Cs4(SH)2Se (space group I4/mmm, #139); r2SCAN+rVV10; ΔHf: -1.06 eV per atom
Nb3Co8Pt (space group P3m1, #156); r²SCAN; ΔHf: -0.15 eV per atom